When the band of the Si-H stretch of SiH bonded to Ge and two Si (one mode per cell) at the reacting site before the step GeH3* → GeH* + H2(g) (at two bonded surface atoms (Ge-GeH3 and Ge-H)) on Si(110) surface with all other sites capped by H (slab model with a cell area of 1.3 nm²) is calculated with GGA-PBEsol, the mean length of the stretching bonds is 1.508 Å.
We ran rev-vdW-DF2 on the band of the Ru-Mo stretch of Mo bonded to five F and three Ru (mixed with the skeletal bend at Mo bonded to five F and three Ru; motion of the slab's own bonds; one mode per cell) at the reacting site after the step MoF6 → MoF5* + F* on bare (0001)-oriented Ru (slab model with a cell area of 1.0 nm²) (remark: the product may have lower forms) and found that its mean length of the stretching bonds is 2.286 Å.